Relaxed structures from a DFT study of these cases:
- tricarbonyl(trimethylenemethane)ruthenium adsorbed on a full inhibitor layer of 1,2-ethanedithiol (bound by ethanedithiol + NH2* → C2H5S2* + NH3; 3.4 per nm²) on amorphous Si3N4 with 4.3 NH2 and 4.3 NH per nm²
- the reaction [C2H5S2]* + Ru(tmm)(CO)3 → [C2H5S2]Ru(tmm)(CO)2* + CO (Ru(tmm)(CO)3 = tricarbonyl(trimethylenemethane)ruthenium) at a full inhibitor layer of 1,2-ethanedithiol (bound by ethanedithiol + NH2* → C2H5S2* + NH3; 3.4 per nm²) on amorphous Si3N4 with 4.3 NH2 and 4.3 NH per nm²
- the reaction N-H* + Ru(tmm)(CO)3 → N-Ru(CO)3(tmm·H)* (Ru(tmm)(CO)3 = tricarbonyl(trimethylenemethane)ruthenium) at a full inhibitor layer of 1,2-ethanedithiol (bound by ethanedithiol + NH2* → C2H5S2* + NH3; 3.4 per nm²) on amorphous Si3N4 with 4.3 NH2 and 4.3 NH per nm²
- the reaction Ru(tmm)(CO)3 → Ru(tmm)(CO)2* + CO (Ru(tmm)(CO)3 = tricarbonyl(trimethylenemethane)ruthenium) at a full inhibitor layer of 1,2-ethanedithiol (bound by ethanedithiol + NH2* → C2H5S2* + NH3; 3.4 per nm²) on amorphous Si3N4 with 4.3 NH2 and 4.3 NH per nm²
- tricarbonyl(trimethylenemethane)ruthenium adsorbed on a full inhibitor layer of 1,2-ethanedithiol (bound by ethanedithiol + NH2* → C2H5S2* + NH3; 3.4 per nm²), less one molecule per cell, on amorphous Si3N4 with 4.3 NH2 and 4.3 NH per nm²
- the reaction N-H* + Ru(tmm)(CO)3 → N-Ru(CO)3(tmm·H)* (Ru(tmm)(CO)3 = tricarbonyl(trimethylenemethane)ruthenium) at a full inhibitor layer of 1,2-ethanedithiol (bound by ethanedithiol + NH2* → C2H5S2* + NH3; 3.4 per nm²), less one molecule per cell, on amorphous Si3N4 with 4.3 NH2 and 4.3 NH per nm²
- the reaction [C2H5S2]* + Ru(tmm)(CO)3 → [C2H5S2]Ru(tmm)(CO)2* + CO (Ru(tmm)(CO)3 = tricarbonyl(trimethylenemethane)ruthenium) at a full inhibitor layer of 1,2-ethanedithiol (bound by ethanedithiol + NH2* → C2H5S2* + NH3; 3.4 per nm²), less one molecule per cell, on amorphous Si3N4 with 4.3 NH2 and 4.3 NH per nm²
- the reaction Ru(tmm)(CO)3 → Ru(tmm)(CO)2* + CO (Ru(tmm)(CO)3 = tricarbonyl(trimethylenemethane)ruthenium) at a full inhibitor layer of 1,2-ethanedithiol (bound by ethanedithiol + NH2* → C2H5S2* + NH3; 3.4 per nm²), less one molecule per cell, on amorphous Si3N4 with 4.3 NH2 and 4.3 NH per nm²

They can include metastable forms and reference structures, such as a clean host or a free molecule. Learned potentials proposed many of the starting structures, and made any amorphous part.

A slab (C15H46N42O3RuS8Si31), relaxed in r2SCAN+rVV10 with the first 39 atoms held:
146
Lattice="10.7284 0 0 0.5929 10.8538 0 0 0 30" pbc="T T F"
H 2.188 4.547 6
H 5.754 2.33 6.18
H 10.494 4.261 6.169
H 3.997 7.335 6.398
H 6.981 8.052 6.418
H 3.483 2.948 6.589
H 6.258 10.457 6.727
H 5.228 4.859 6.786
Si 1.007 4.577 6.898
H 1.956 8.568 7.009
H 10.335 1.802 7.178
N 3.734 6.919 7.282
Si 5.192 1.868 7.478
N 3.711 2.662 7.536
N 8.811 6.255 7.483
H 2.967 10.382 7.474
N 5.474 0.144 7.553
H 8.732 0.884 7.606
H 11.187 8.916 7.608
N 0.959 6.191 7.706
Si 7.428 7.49 7.714
N 8.138 0.096 7.828
Si 4.791 5.75 7.882
Si 2.231 7.385 7.867
N 10.335 8.554 8.019
N 1.193 3.546 8.275
Si 10.277 6.88 8.401
N 3.258 10.443 8.433
Si 10.619 2.415 8.501
N 6.178 6.616 8.522
Si 6.697 0.455 8.707
N 6.376 2.136 8.839
Si 2.889 3.427 8.774
Si 9.291 9.658 8.783
Si 8.696 4.95 8.914
N 7.897 8.588 8.904
N 9.094 3.269 8.985
N 3.942 4.813 9.137
N 2.371 7.853 9.543
Si 2.255 0.797 9.613
N 0.538 1.15 9.572
Si 3.481 9.26 9.637
Si 7.488 3.033 9.848
N 9.798 5.954 9.776
N 7.273 4.743 9.893
N 3.081 2.262 9.994
N 4.983 8.654 10.044
Si 6.646 8.913 10.044
Si 6.424 6.203 10.219
N 7.105 10.528 10.346
N 9.645 10.535 10.315
Si 3.935 5.09 10.822
N 3.405 10.563 10.807
Si 10.522 0.284 10.914
Si 1.97 7.07 11.097
N 7.037 7.588 11.102
N 5.007 6.288 11.233
N 2.315 5.345 11.283
Si 10.039 5.762 11.436
N 7.757 2.474 11.488
Si 8.428 10.317 11.509
Si 3.668 2.449 11.607
N 4.661 3.79 11.612
Si 4.707 7.938 11.642
N 0.954 9.698 11.616
N 11.102 7.081 11.678
N 10.528 4.117 11.793
N 3.031 7.993 12.144
N 4.742 1.245 12.189
Si 4.363 10.694 12.247
N 10.49 1.377 12.299
Si 9.423 2.791 12.298
N 8.951 8.841 12.35
Si 1.439 4.259 12.35
Si 10.631 8.564 12.403
H 5.015 4.063 12.527
N 8.752 6.027 12.525
Si 6.443 1.723 12.559
N 2.238 2.72 12.571
Si 7.906 7.485 12.564
N 5.258 9.268 12.653
Si 2.121 9.355 12.84
N 7.396 0.357 12.899
H 8.595 5.262 13.181
Si 1.293 1.423 13.261
N 2.931 10.823 13.318
H 5.242 9.094 13.657
H 7.954 10.671 13.755
N 9.011 3.336 13.868
N 0.85 8.761 13.859
H 3.413 6.281 14.102
S 1.268 5.212 14.27
H 8.344 2.817 14.426
S 6.095 2.87 14.385
H 9.838 3.484 14.442
S 6.785 7.45 14.411
H 3.581 4.551 14.497
H 1.017 8.026 14.54
H 3.887 1.879 14.587
H 9.26 0.73 14.742
C 3.021 5.467 14.716
H 6.125 10.789 14.746
H 7.615 5.196 14.847
C 4.769 1.903 15.222
S 1.029 2.011 15.302
H 9.628 6.713 15.279
C 7.544 6.115 15.425
H 9.776 9.168 15.415
C 5.223 0.514 15.617
H 1.248 10.482 15.61
H 3.613 10.529 15.553
C 9.467 0.593 15.803
C 0.234 0.537 16.04
C 8.874 6.503 16.041
H 4.527 2.49 16.109
H 10.308 4.581 16.244
C 3.166 5.792 16.193
H 6.807 5.944 16.211
H 6.086 0.555 16.283
H 9.014 1.425 16.346
H 4.215 6.029 16.389
S 9.203 9.942 16.353
S 4.544 10.432 16.523
H 8.757 7.389 16.665
H 2.882 4.94 16.813
S 2.252 7.259 16.774
H 1.079 6.63 17.018
H 0.482 0.567 17.102
H 5.307 4.32 17.147
S 9.542 5.214 17.154
H 6.85 3.376 17.444
C 6.002 3.903 17.865
O 2.206 2.551 18.429
C 3.265 2.641 18.855
O 6.175 0.118 19.031
H 4.241 5.581 18.99
C 6.158 4.562 19.126
C 5.705 1.139 19.252
Ru 5.013 2.888 19.594
H 7.841 3.322 19.692
C 4.963 5.134 19.663
C 6.981 3.866 20.062
H 4.986 5.54 20.667
H 7.051 4.239 21.076
C 4.496 2.581 21.41
O 4.212 2.432 22.508

A slab (C15H46N42O3RuS8Si31), relaxed in r2SCAN+rVV10 with the first 39 atoms held:
146
Lattice="10.7284 0 0 0.5929 10.8538 0 0 0 30" pbc="T T F"
H 2.188 4.547 6
H 5.754 2.33 6.18
H 10.494 4.261 6.169
H 3.997 7.335 6.398
H 6.981 8.052 6.418
H 3.483 2.948 6.589
H 6.258 10.457 6.727
H 5.228 4.859 6.786
Si 1.007 4.577 6.898
H 1.956 8.568 7.009
H 10.335 1.802 7.178
N 3.734 6.919 7.282
Si 5.192 1.868 7.478
N 3.711 2.662 7.536
N 8.811 6.255 7.483
H 2.967 10.382 7.474
N 5.474 0.144 7.553
H 8.732 0.884 7.606
H 11.187 8.916 7.608
N 0.959 6.191 7.706
Si 7.428 7.49 7.714
N 8.138 0.096 7.828
Si 4.791 5.75 7.882
Si 2.231 7.385 7.867
N 10.335 8.554 8.019
N 1.193 3.546 8.275
Si 10.277 6.88 8.401
N 3.258 10.443 8.433
Si 10.619 2.415 8.501
N 6.178 6.616 8.522
Si 6.697 0.455 8.707
N 6.376 2.136 8.839
Si 2.889 3.427 8.774
Si 9.291 9.658 8.783
Si 8.696 4.95 8.914
N 7.897 8.588 8.904
N 9.094 3.269 8.985
N 3.942 4.813 9.137
N 2.371 7.853 9.543
Si 2.254 0.798 9.613
N 0.537 1.147 9.57
Si 3.479 9.261 9.636
Si 7.491 3.033 9.847
N 9.798 5.954 9.778
N 7.274 4.742 9.894
N 3.075 2.265 9.999
N 4.981 8.654 10.037
Si 6.644 8.916 10.04
Si 6.423 6.202 10.217
N 7.106 10.529 10.346
N 9.648 10.53 10.315
Si 3.929 5.091 10.821
N 3.406 10.565 10.805
Si 10.524 0.279 10.913
Si 1.966 7.068 11.099
N 7.036 7.589 11.097
N 5.006 6.287 11.229
N 2.308 5.34 11.275
Si 10.036 5.764 11.441
N 7.762 2.477 11.487
Si 8.431 10.319 11.508
Si 3.661 2.451 11.616
N 4.652 3.793 11.618
Si 4.701 7.937 11.634
N 0.957 9.698 11.627
N 11.1 7.08 11.687
N 10.524 4.122 11.806
N 3.033 7.988 12.143
N 4.74 1.25 12.199
Si 4.361 10.697 12.245
N 10.488 1.374 12.292
Si 9.427 2.788 12.311
Si 1.436 4.261 12.359
Si 10.635 8.566 12.42
N 8.952 8.845 12.355
H 5.005 4.07 12.532
N 8.751 6.036 12.534
Si 6.446 1.734 12.551
N 2.232 2.716 12.589
Si 7.903 7.495 12.554
N 5.258 9.27 12.639
N 7.399 0.367 12.895
Si 2.128 9.347 12.851
H 8.556 5.264 13.169
Si 1.282 1.409 13.258
N 2.938 10.819 13.321
H 5.257 9.1 13.643
H 7.947 10.67 13.741
N 9.027 3.326 13.889
N 0.864 8.748 13.868
H 3.66 5.848 14.094
S 1.33 5.233 14.275
S 6.13 2.918 14.354
H 9.859 3.537 14.435
S 6.735 7.441 14.373
H 8.402 2.776 14.465
H 1.037 7.999 14.531
H 3.452 4.155 14.605
H 3.923 1.941 14.667
C 3.096 5.178 14.749
H 6.044 10.813 14.669
H 7.925 5.419 15.044
H 9.672 7.248 15.138
C 4.848 1.951 15.244
S 0.914 1.943 15.293
H 9.573 0.695 15.435
C 7.718 6.385 15.506
H 0.826 10.463 15.489
C 5.284 0.539 15.577
H 3.616 10.744 15.807
C 10.571 0.558 15.859
C 8.981 7.084 15.967
H 6.22 0.526 16.142
H 4 7.846 16.081
H 4.667 2.523 16.155
C 3.273 5.574 16.202
H 7.048 6.214 16.349
H 8.746 8.057 16.399
H 10.496 5.299 16.454
H 4.306 5.391 16.508
S 2.866 7.309 16.572
S 4.668 10.527 16.625
H 2.628 4.972 16.844
H 6.944 2.299 17.117
H 8.031 3.773 17.307
S 9.856 6.159 17.271
C 10.526 0.584 17.375
H 10.12 1.53 17.74
H 10.758 9.098 17.686
H 0.793 0.463 17.803
C 7.454 2.985 17.779
S 10.009 10.159 18.042
O 3.395 3.014 18.506
O 6.218 6.669 18.724
C 4.448 3.289 18.865
C 6.194 5.566 19.031
H 6.414 0.895 19.07
C 7.853 2.52 19.072
Ru 6.2 3.711 19.501
H 8.984 4.321 19.493
C 6.95 1.603 19.692
C 8.397 3.523 19.931
H 7.138 1.291 20.711
H 8.615 3.266 20.96
C 5.669 3.941 21.323
O 5.38 4.066 22.421

A slab (C15H46N42O3RuS8Si31), relaxed in r2SCAN+rVV10 with the first 39 atoms held:
146
Lattice="10.7284 0 0 0.5929 10.8538 0 0 0 30" pbc="T T F"
H 2.188 4.547 6
H 5.754 2.33 6.18
H 10.494 4.261 6.169
H 3.997 7.335 6.398
H 6.981 8.052 6.418
H 3.483 2.948 6.589
H 6.258 10.457 6.727
H 5.228 4.859 6.786
Si 1.007 4.577 6.898
H 1.956 8.568 7.009
H 10.335 1.802 7.178
N 3.734 6.919 7.282
Si 5.192 1.868 7.478
N 3.711 2.662 7.536
N 8.811 6.255 7.483
H 2.967 10.382 7.474
N 5.474 0.144 7.553
H 8.732 0.884 7.606
H 11.187 8.916 7.608
N 0.959 6.191 7.706
Si 7.428 7.49 7.714
N 8.138 0.096 7.828
Si 4.791 5.75 7.882
Si 2.231 7.385 7.867
N 10.335 8.554 8.019
N 1.193 3.546 8.275
Si 10.277 6.88 8.401
N 3.258 10.443 8.433
Si 10.619 2.415 8.501
N 6.178 6.616 8.522
Si 6.697 0.455 8.707
N 6.376 2.136 8.839
Si 2.889 3.427 8.774
Si 9.291 9.658 8.783
Si 8.696 4.95 8.914
N 7.897 8.588 8.904
N 9.094 3.269 8.985
N 3.942 4.813 9.137
N 2.371 7.853 9.543
Si 2.257 0.798 9.612
N 0.54 1.151 9.571
Si 3.478 9.261 9.637
Si 7.489 3.032 9.848
N 9.799 5.955 9.778
N 7.273 4.742 9.894
N 3.083 2.262 9.993
N 4.98 8.654 10.042
Si 6.643 8.913 10.04
Si 6.423 6.201 10.219
N 7.103 10.528 10.342
N 9.646 10.543 10.311
Si 3.931 5.091 10.821
N 3.407 10.565 10.806
Si 10.526 0.282 10.912
Si 1.964 7.072 11.1
N 7.031 7.59 11.101
N 5.005 6.287 11.234
N 2.31 5.344 11.279
Si 10.035 5.763 11.442
N 7.759 2.473 11.489
Si 8.429 10.324 11.5
Si 3.665 2.448 11.609
N 4.656 3.791 11.614
Si 4.705 7.938 11.64
N 0.959 9.694 11.608
N 11.099 7.081 11.691
N 10.525 4.119 11.803
N 3.03 7.992 12.146
N 4.742 1.246 12.193
Si 4.363 10.694 12.247
N 10.489 1.372 12.298
Si 9.426 2.787 12.305
N 8.95 8.848 12.335
Si 1.439 4.256 12.351
Si 10.629 8.573 12.41
H 5.01 4.066 12.528
N 8.739 6.027 12.522
Si 6.442 1.729 12.557
N 2.233 2.713 12.57
Si 7.907 7.495 12.557
N 5.258 9.267 12.652
Si 2.12 9.354 12.845
N 7.398 0.363 12.896
H 8.573 5.268 13.182
Si 1.29 1.412 13.259
N 2.935 10.819 13.32
H 5.227 9.09 13.656
H 7.883 10.635 13.716
N 9.015 3.325 13.879
N 0.84 8.791 13.862
H 3.468 6.223 14.018
S 1.31 5.201 14.275
H 8.367 2.783 14.437
S 6.105 2.882 14.381
H 9.844 3.492 14.445
S 6.819 7.508 14.422
H 3.613 4.501 14.46
H 3.905 1.873 14.606
H 0.98 8.087 14.579
C 3.079 5.435 14.666
H 6.143 10.795 14.762
H 9.223 0.349 14.943
H 7.576 5.254 14.968
H 9.728 6.567 15.04
C 4.794 1.911 15.233
S 1.023 1.998 15.301
C 7.624 6.223 15.464
C 5.261 0.527 15.636
H 3.662 10.509 15.591
H 1.295 10.462 15.704
C 9.037 6.58 15.884
C 9.509 0.546 15.979
C 0.29 0.53 16.114
H 4.553 2.501 16.119
C 3.279 5.8 16.126
H 6.134 0.573 16.29
H 9.099 1.516 16.263
H 10.343 4.605 16.337
H 4.342 6.009 16.279
H 6.975 6.176 16.34
H 9.065 7.574 16.328
S 4.595 10.449 16.562
S 2.428 7.31 16.69
H 2.992 4.975 16.78
H 1.229 6.731 16.941
S 9.283 10.109 16.966
H 5.487 4.308 17.079
H 0.6 0.619 17.157
S 9.685 5.442 17.161
H 6.968 3.308 17.485
C 6.133 3.898 17.845
H 9.503 10.662 18.17
O 2.253 2.712 18.373
C 3.306 2.801 18.816
H 4.415 5.714 18.818
C 6.277 4.618 19.073
O 6.054 0.16 19.28
C 5.645 1.223 19.396
C 5.095 5.273 19.537
Ru 5.039 3.027 19.595
H 7.882 3.338 19.766
C 7.036 3.939 20.075
H 5.106 5.733 20.517
H 7.091 4.366 21.068
C 4.445 2.858 21.406
O 4.112 2.789 22.497

A slab (C15H46N42O3RuS8Si31), relaxed in r2SCAN+rVV10 with the first 39 atoms held:
146
Lattice="10.7284 0 0 0.5929 10.8538 0 0 0 30" pbc="T T F"
H 2.188 4.547 6
H 5.754 2.33 6.18
H 10.494 4.261 6.169
H 3.997 7.335 6.398
H 6.981 8.052 6.417
H 3.483 2.948 6.589
H 6.258 10.457 6.727
H 5.228 4.859 6.786
Si 1.007 4.577 6.898
H 1.956 8.568 7.009
H 10.335 1.802 7.178
N 3.734 6.919 7.282
Si 5.192 1.868 7.478
N 3.711 2.662 7.536
N 8.811 6.255 7.483
H 2.967 10.382 7.474
N 5.474 0.144 7.553
H 8.732 0.884 7.606
H 11.187 8.916 7.608
N 0.959 6.191 7.706
Si 7.428 7.49 7.714
N 8.138 0.096 7.828
Si 4.791 5.75 7.882
Si 2.231 7.385 7.867
N 10.335 8.554 8.019
N 1.193 3.546 8.275
Si 10.277 6.88 8.401
N 3.258 10.443 8.433
Si 10.619 2.415 8.501
N 6.178 6.616 8.522
Si 6.697 0.455 8.707
N 6.376 2.136 8.839
Si 2.889 3.427 8.774
Si 9.291 9.658 8.783
Si 8.696 4.95 8.914
N 7.897 8.588 8.904
N 9.094 3.269 8.985
N 3.942 4.813 9.137
N 2.371 7.853 9.543
Si 2.241 0.793 9.613
N 0.522 1.135 9.576
Si 3.479 9.26 9.636
Si 7.489 3.035 9.842
N 9.799 5.965 9.782
N 7.274 4.744 9.891
N 3.068 2.258 9.992
N 4.981 8.658 10.045
Si 6.644 8.916 10.042
Si 6.426 6.205 10.217
N 7.113 10.528 10.347
N 9.653 10.487 10.332
Si 3.927 5.097 10.817
N 3.374 10.554 10.809
Si 10.51 0.274 10.935
Si 1.967 7.069 11.102
N 7.048 7.591 11.097
N 2.3 5.344 11.244
N 5.007 6.291 11.225
Si 10.039 5.765 11.443
N 7.757 2.475 11.473
Si 8.426 10.296 11.524
Si 3.656 2.448 11.606
N 4.64 3.797 11.62
Si 4.705 7.937 11.645
N 11.108 7.078 11.735
N 0.919 9.715 11.739
N 10.542 4.126 11.785
N 3.031 7.994 12.144
N 4.731 1.239 12.162
Si 4.346 10.697 12.241
N 10.466 1.388 12.291
Si 9.423 2.815 12.299
Si 1.454 4.259 12.351
N 8.943 8.834 12.421
Si 6.435 1.725 12.515
N 8.749 6.021 12.53
Si 10.623 8.55 12.493
N 2.231 2.708 12.574
H 4.947 4.072 12.551
Si 7.893 7.469 12.57
N 5.263 9.281 12.63
N 7.372 0.36 12.888
Si 2.14 9.337 12.889
Si 1.266 1.415 13.248
H 8.577 5.24 13.169
N 2.931 10.822 13.326
H 5.355 9.137 13.632
N 9.005 3.411 13.84
H 7.946 10.702 13.756
N 0.933 8.605 13.968
H 1.198 7.634 14.184
S 6.058 2.883 14.307
S 1.39 5.265 14.253
S 6.677 7.357 14.35
H 8.293 2.986 14.419
H 9.805 3.704 14.397
H 5.23 0.662 14.89
H 3.026 3.606 14.872
H 9.441 1.112 14.977
H 3.7 5.237 14.987
H 7.09 5.103 15.092
H 3.766 8.277 15.058
S 0.912 2.043 15.234
C 2.824 4.623 15.204
H 8.552 6.091 15.259
C 5.195 1.647 15.363
C 7.474 6.069 15.41
H 4.147 1.931 15.472
O 8.321 10.097 15.744
C 10.164 1.15 15.794
H 3.085 10.557 15.771
H 10.459 0.131 16.039
C 3.41 7.908 16.015
H 3.708 6.898 16.257
C 7.665 9.47 16.422
H 6.95 1.311 16.544
Ru 1.246 8.485 16.49
C 5.928 1.649 16.689
H 9.148 2.839 16.708
C 2.45 4.667 16.674
C 10.97 6.906 16.687
C 2.777 10.136 16.721
H 1.576 4.052 16.878
C 7.124 6.331 16.866
C 9.564 1.87 16.993
H 2.211 5.685 16.967
O 10.319 6.007 17.006
H 6.054 6.5 16.996
H 5.982 2.666 17.076
C 3.208 8.834 17.077
H 7.641 7.211 17.238
H 5.437 10.453 17.282
H 8.754 1.271 17.41
C 10.669 9.327 17.509
H 2.533 10.849 17.498
H 3.559 2.829 17.75
S 3.769 4.161 17.808
S 7.607 4.938 17.94
S 5.114 0.703 17.999
H 6.357 4.468 18.094
C 2.516 8.274 18.214
O 9.984 9.785 18.32
S 10.703 2.268 18.354
H 2.722 7.248 18.499
H 0.095 1.017 18.83
H 2.263 8.932 19.038

A slab (C14H46N42O2RuS8Si31), relaxed in r2SCAN+rVV10 with the first 39 atoms held:
144
Lattice="10.7284 0 0 0.5929 10.8538 0 0 0 30" pbc="T T F"
H 2.188 4.547 6
H 5.754 2.33 6.18
H 10.494 4.261 6.169
H 3.997 7.335 6.398
H 6.981 8.052 6.417
H 3.483 2.948 6.589
H 6.258 10.457 6.727
H 5.228 4.859 6.786
Si 1.007 4.577 6.898
H 1.956 8.568 7.009
H 10.335 1.802 7.178
N 3.734 6.919 7.282
Si 5.192 1.868 7.478
N 3.711 2.662 7.536
N 8.811 6.255 7.483
H 2.967 10.382 7.474
N 5.474 0.144 7.553
H 8.732 0.884 7.606
H 11.187 8.916 7.608
N 0.959 6.191 7.706
Si 7.428 7.49 7.714
N 8.138 0.096 7.828
Si 4.791 5.75 7.882
Si 2.231 7.385 7.867
N 10.335 8.554 8.019
N 1.193 3.546 8.275
Si 10.277 6.88 8.401
N 3.258 10.443 8.433
Si 10.619 2.415 8.501
N 6.178 6.616 8.522
Si 6.697 0.455 8.707
N 6.376 2.136 8.839
Si 2.889 3.427 8.774
Si 9.291 9.658 8.783
Si 8.696 4.95 8.914
N 7.897 8.588 8.904
N 9.094 3.269 8.985
N 3.942 4.813 9.137
N 2.371 7.853 9.543
Si 2.244 0.796 9.61
N 0.527 1.141 9.576
Si 3.477 9.261 9.636
Si 7.487 3.033 9.845
N 9.795 5.966 9.783
N 7.275 4.744 9.895
N 3.071 2.26 9.991
N 4.981 8.66 10.04
Si 6.644 8.919 10.041
Si 6.428 6.206 10.22
N 7.116 10.529 10.344
N 9.656 10.504 10.321
Si 3.931 5.092 10.819
N 3.37 10.556 10.807
Si 10.512 0.281 10.93
Si 1.973 7.059 11.097
N 7.036 7.599 11.107
N 2.302 5.335 11.241
N 5.01 6.288 11.231
Si 10.032 5.767 11.447
N 7.752 2.465 11.477
Si 8.434 10.307 11.513
Si 3.657 2.446 11.606
N 4.641 3.795 11.632
Si 4.712 7.939 11.64
N 11.113 7.07 11.724
N 0.924 9.719 11.731
N 10.542 4.132 11.798
N 4.733 1.235 12.149
N 3.035 7.991 12.136
Si 4.341 10.7 12.237
N 10.456 1.391 12.288
Si 9.417 2.821 12.302
Si 1.46 4.256 12.359
N 8.961 8.842 12.378
Si 6.436 1.714 12.528
N 8.738 6.036 12.534
Si 10.63 8.545 12.467
N 2.229 2.699 12.574
H 4.944 4.067 12.564
Si 7.902 7.497 12.574
N 5.25 9.285 12.632
N 7.377 0.346 12.896
Si 2.144 9.334 12.88
Si 1.256 1.411 13.245
H 8.571 5.257 13.179
N 2.926 10.821 13.328
H 5.281 9.113 13.633
H 7.887 10.644 13.737
N 8.975 3.44 13.828
N 0.941 8.561 13.94
H 1.229 7.583 14.096
S 1.442 5.268 14.262
S 6.051 2.794 14.367
H 8.262 3.016 14.408
H 9.77 3.739 14.389
S 6.807 7.592 14.425
H 4.997 0.611 14.633
H 9.36 1.143 14.905
H 3.033 3.567 14.872
H 3.697 5.182 15.146
H 6.788 5.263 15.057
S 0.847 2.044 15.217
C 5.165 1.466 15.289
C 2.81 4.556 15.269
H 8.403 5.963 15.28
C 7.337 6.133 15.412
H 3.65 8.201 15.397
H 4.19 1.86 15.574
C 10.052 1.207 15.748
H 2.858 10.474 15.848
H 10.332 0.202 16.046
H 6.894 0.555 16.217
C 3.142 7.865 16.298
Ru 0.916 8.398 16.336
C 5.972 1.062 16.507
H 9.116 2.98 16.605
C 10.792 6.744 16.555
H 3.413 6.876 16.638
C 2.381 4.48 16.727
C 2.367 10.104 16.74
H 1.436 3.955 16.837
C 10.029 9.194 16.817
H 5.463 9.827 16.812
C 9.422 1.973 16.899
O 10.237 5.796 16.918
C 7.017 6.415 16.869
H 5.981 6.733 16.997
H 6.241 1.944 17.091
H 2.245 5.472 17.148
H 8.53 1.445 17.232
O 9.034 9.64 17.204
H 7.653 7.211 17.259
C 2.733 8.837 17.253
H 1.403 0.005 17.421
S 5.025 0.017 17.645
H 3.2 2.39 17.55
H 6.107 4.388 17.699
S 3.595 3.655 17.796
S 7.314 4.95 17.907
C 1.853 8.34 18.282
S 10.484 2.241 18.351
H 2.015 7.341 18.672
H 10.493 0.965 18.772
H 1.45 9.048 18.997

A slab (C15H46N42O3RuS8Si31), relaxed in r2SCAN+rVV10 with the first 39 atoms held:
146
Lattice="10.7284 0 0 0.5929 10.8538 0 0 0 30" pbc="T T F"
H 2.188 4.547 6
H 5.754 2.33 6.18
H 10.494 4.261 6.169
H 3.997 7.335 6.398
H 6.981 8.052 6.417
H 3.483 2.948 6.589
H 6.258 10.457 6.727
H 5.228 4.859 6.786
Si 1.007 4.577 6.898
H 1.956 8.568 7.009
H 10.335 1.802 7.178
N 3.734 6.919 7.282
Si 5.192 1.868 7.478
N 3.711 2.662 7.536
N 8.811 6.255 7.483
H 2.967 10.382 7.474
N 5.474 0.144 7.553
H 8.732 0.884 7.606
H 11.187 8.916 7.608
N 0.959 6.191 7.706
Si 7.428 7.49 7.714
N 8.138 0.096 7.828
Si 4.791 5.75 7.882
Si 2.231 7.385 7.867
N 10.335 8.554 8.019
N 1.193 3.546 8.275
Si 10.277 6.88 8.401
N 3.258 10.443 8.433
Si 10.619 2.415 8.501
N 6.178 6.616 8.522
Si 6.697 0.455 8.707
N 6.376 2.136 8.839
Si 2.889 3.427 8.774
Si 9.291 9.658 8.783
Si 8.696 4.95 8.914
N 7.897 8.588 8.904
N 9.094 3.269 8.985
N 3.942 4.813 9.137
N 2.371 7.853 9.543
Si 2.241 0.794 9.613
N 0.522 1.136 9.577
Si 3.478 9.261 9.636
Si 7.491 3.034 9.842
N 9.801 5.964 9.784
N 7.274 4.743 9.891
N 3.067 2.259 9.992
N 4.98 8.658 10.042
Si 6.643 8.916 10.04
Si 6.424 6.203 10.215
N 7.112 10.527 10.346
N 9.65 10.489 10.333
Si 3.926 5.099 10.816
N 3.373 10.554 10.808
Si 10.51 0.274 10.936
Si 1.966 7.07 11.104
N 7.05 7.588 11.09
N 2.298 5.345 11.245
N 5.006 6.293 11.222
Si 10.041 5.764 11.447
N 7.761 2.474 11.473
Si 8.423 10.299 11.525
Si 3.655 2.449 11.606
N 4.638 3.8 11.623
Si 4.703 7.938 11.644
N 11.108 7.077 11.741
N 0.92 9.712 11.732
N 10.546 4.128 11.796
N 3.032 7.995 12.144
N 4.733 1.24 12.155
Si 4.348 10.699 12.237
N 10.468 1.386 12.295
Si 9.426 2.814 12.306
Si 1.459 4.263 12.359
N 8.938 8.834 12.422
Si 6.436 1.732 12.513
N 8.75 6.021 12.532
Si 10.623 8.551 12.495
N 2.231 2.707 12.575
H 4.936 4.076 12.557
Si 7.889 7.464 12.563
N 5.266 9.284 12.623
N 7.371 0.364 12.892
Si 2.139 9.339 12.888
H 8.581 5.244 13.177
Si 1.268 1.413 13.251
N 2.934 10.823 13.325
H 5.366 9.144 13.625
H 7.894 10.69 13.749
N 9.006 3.404 13.849
N 0.926 8.632 13.968
H 1.173 7.675 14.248
S 6.045 2.875 14.309
S 1.43 5.264 14.268
S 6.625 7.32 14.31
H 8.284 2.984 14.419
H 9.802 3.694 14.411
H 5.265 0.615 14.791
H 3.049 3.57 14.837
H 9.462 1.076 15.025
H 3.755 5.185 14.962
H 3.769 8.301 15.01
H 7.109 5.101 15.116
S 0.921 2.043 15.241
C 2.87 4.585 15.189
C 5.279 1.559 15.342
H 8.528 6.159 15.284
C 7.448 6.091 15.409
C 8.896 8.835 15.518
H 4.246 1.835 15.556
O 8.523 9.89 15.702
C 10.196 1.13 15.832
H 3.133 10.58 15.792
C 3.474 7.925 15.984
H 10.513 0.119 16.083
H 3.773 6.909 16.193
H 7.129 1.144 16.334
C 6.118 1.443 16.597
Ru 1.352 8.493 16.593
H 9.156 2.804 16.747
C 2.538 4.605 16.67
C 7.055 6.389 16.846
C 11.085 6.9 16.777
C 2.887 10.147 16.754
H 1.613 4.07 16.874
C 9.602 1.848 17.036
H 2.407 5.627 17.017
H 5.976 6.498 16.951
H 6.181 2.412 17.094
O 10.43 5.996 17.061
C 3.34 8.841 17.065
H 5.938 10.092 17.052
H 7.517 7.315 17.191
H 8.817 1.233 17.477
H 3.48 2.612 17.606
H 2.692 10.846 17.557
S 3.828 3.906 17.737
C 10.814 9.327 17.674
S 5.43 0.323 17.843
H 6.402 4.453 18.031
S 7.601 5.061 17.974
C 2.714 8.264 18.233
S 10.761 2.293 18.366
H 2.935 7.234 18.492
O 10.133 9.789 18.483
H 0.203 1.052 18.849
H 2.507 8.91 19.079
